* TiNiP (Pnma): r2SCAN meta-GGA TCR at room temperature 0.39 % per K, resistivity ρ at T = 77 K 9.2 μΩ cm, 300 K resistivity of a 8 nm line along the most conductive of the three axes 78 μΩ cm, electronic mean free path λ at room temperature weighted by contribution to the current 2.5 nm, τ_Drude (300 K) 12 fs, electronic thermal conductivity LσT at room temperature (Wiedemann–Franz) 8.5 W/(m K)
* Hf6Zn6O (Fd-3m), Zn 2p core level, reference: zinc, in space group 194: r2SCAN meta-GGA Fermi-level-referenced binding energy (BE) 1021.20 eV, XPS chemical shift -0.60 eV, initial-state component of the XPS chemical shift -0.29 eV, BE shift due to core-hole screening -0.31 eV
* SrSnOTe (Pnma), conduction-band electrons: r²SCAN + SOC S (900 K, doping 1e+18 cm⁻³) -710 μV/K, S (900 K, doping 1e+19 cm⁻³) -521 μV/K, S (900 K, doping 1e+20 cm⁻³) -325 μV/K, S (900 K, doping 1e+21 cm⁻³) -146 μV/K
* TiNb5Ir2 (P-4m2): PBEsol + SOC room-temperature resistivity 26 μΩ cm
* full-Heusler Fe2VAl: r2SCAN meta-GGA average second-order on-site IFC of Fe atoms 244 N/m, average second-order on-site IFC of V atoms 226 N/m, average second-order on-site IFC of Al atoms 221 N/m
* BaCa2MgSi2O8 (P-3), holes: r²SCAN + SOC (remark: The holes are so heavy that they may hop rather than move in bands, which the calculation assumes) S (300 K, doping 1e+18 cm⁻³) 778 μV/K, S (300 K, doping 1e+19 cm⁻³) 580 μV/K, S (300 K, doping 1e+20 cm⁻³) 383 μV/K, S (300 K, doping 1e+21 cm⁻³) 192 μV/K
* RbDyO2 (R-3m): r2SCAN meta-GGA one-dimensional rms displacement of Rb atoms at 0 K 0.047 Å, one-dimensional rms displacement of Dy atoms at 0 K 0.030 Å, one-dimensional rms displacement of O atoms at 0 K 0.057 Å
* Al2CS (P-4m2), electrons: r²SCAN + SOC (remark: The undoped crystal's own electrons and holes change the coefficient by 10 μV/K or more up to 10¹⁸ per cm³ at 900 K, and the second set's often at heavier doping and lower temperature too. Those values hang on the gap, and on giving electrons and holes the same relaxation time. r2SCAN usually makes a gap too narrow. HSE06 gives these bands a gap of 1.18 eV) largest ratio of power factor to scattering time at room temperature 2.2 ×10¹⁰ W/(m K² s), largest ratio of power factor to scattering time at 600 K 6.0 ×10¹⁰ W/(m K² s), largest ratio of power factor to scattering time at 900 K 11 ×10¹⁰ W/(m K² s)
* Ca2AgBiS4 (Fmm2): r2SCAN meta-GGA (remark: without LO-TO splitting) maximum zone-center phonon frequency (no LO-TO splitting) 256 cm⁻¹
* double perovskite Sr2HoSbO6, at 300 K: r2SCAN meta-GGA third-order anharmonic force in classically sampled thermal configurations as a percent of the harmonic force 14, four-phonon scattering as a percentage of all scattering of heat-carrying phonons 10, percentage contribution of tunneling to thermal conductivity 11
* Hg3TeSe2 (Cc), holes: r²SCAN + SOC (remark: The undoped crystal's own electrons and holes change the coefficient by 10 μV/K or more up to 10¹⁹ per cm³ at 300 K, up to 10²⁰ at 600 K and up to 10²⁰ at 900 K, and the second set's often at heavier doping and lower temperature too. Those values, of which some even have their sign reversed, hang on the gap, and on giving electrons and holes the same relaxation time. r2SCAN can close a real gap. HSE06 gives these bands a gap of 0.01 eV) (PF/τ)_max (300 K, abs(S) ≥ 100 μV/K) 4.8 ×10¹⁰ W/(m K² s), (PF/τ)_max (600 K, abs(S) ≥ 100 μV/K) 16 ×10¹⁰ W/(m K² s)
* Cu2MgIn2S5 (Cm): r2SCAN meta-GGA maximum thickness-shear electromechanical coupling coefficient k² 3.1 %, highest transverse thin-film piezoelectric coefficient e_31,f 0.33 C m⁻², highest piezoelectric harvester figure of merit 1.2 GPa
* langbeinite-type Rb2Cd2(SO4)3: r2SCAN meta-GGA average second-order on-site IFC of Rb atoms 30 N/m, average second-order on-site IFC of Cd atoms 139 N/m, average second-order on-site IFC of S atoms 1230 N/m, average second-order on-site IFC of O atoms 355 N/m
* Nb2Co2AlSb (I-42d), at 600 K: r2SCAN meta-GGA upper cut-off frequency enclosing 50% of the integrated spectral thermal conductivity κ(ω) for 100 nm grains 99 cm⁻¹, upper cut-off frequency enclosing 90% of the integrated spectral thermal conductivity κ(ω) for 100 nm grains 190 cm⁻¹
* Cd(H2PO3)2·H2O (P-1), holes: HSE06 + SOC S (900 K, doping 1e+18 cm⁻³) 822 μV/K, S (900 K, doping 1e+19 cm⁻³) 623 μV/K, S (900 K, doping 1e+20 cm⁻³) 425 μV/K, S (900 K, doping 1e+21 cm⁻³) 229 μV/K
* Sr2GdRuO6 (P21/c): r2SCAN meta-GGA (remark: without LO-TO splitting) maximum zone-center phonon frequency (no LO-TO splitting) 745 cm⁻¹
* Al4B6O15 (R3), electrons: r²SCAN + SOC S (300 K, doping 1e+18 cm⁻³) -429 μV/K, S (300 K, doping 1e+19 cm⁻³) -237 μV/K, S (300 K, doping 1e+20 cm⁻³) -82 μV/K
* Ba2Ca2SbAsO (I4mm): r²SCAN and r²SCAN+rVV10 maximum Pockels coefficient r_max 4.13 pm/V, largest EO figure of merit n³r 98.6 pm/V, largest n³r divided by the dielectric constant along the field 5.09 pm/V
* zircon-type scandium orthoarsenate, at 300 K: r2SCAN meta-GGA median mean free path of heat-carrying phonons 25 nm, median heat-carrier speed 3.6 km s⁻¹, κ-weighted median phonon relaxation time 5.0 ps
* YBi(PO4)2 (I-4m2), at 300 K: r2SCAN meta-GGA phononic part of the thermal conductivity for heat flow along the crystallographic a axis 6.0 W/(m K), lattice thermal conductivity along the b axis 6.0 W/(m K), LTC along the c-axis 9.2 W/(m K)
* 3R-molybdenum(IV) selenide: r2SCAN meta-GGA (remark: signs depend on the cell's orientation) SHG tensor component d33 -19.2 pm/V, SHG tensor component d31 -3.52 pm/V, SHG tensor component d22 2.15 pm/V
* KNaLaNbO5 (P4/nmm): HSE06 hybrid DFT high-frequency relative permittivity 3.24, index of refraction 1.80, birefringence magnitude 0.054, reflectivity below the band gap 0.082, electronic dipole polarizability 14.2 Å³ per formula unit
* La6CrGe2S14 (P1), at 600 K: r2SCAN meta-GGA single-grain lattice thermal conductivity κ_l (a axis, 100 nm grain) 0.73 W/(m K), intragrain lattice thermal conductivity along b for a grain size of 100 nm 0.68 W/(m K), phonon thermal conductivity in the c direction inside one 100 nm grain 0.68 W/(m K)
* SrAg2Ge2 (I4/mmm): r2SCAN meta-GGA electrical resistivity along the a axis at room temperature 17 μΩ cm, ρ_c(300 K) 9.4 μΩ cm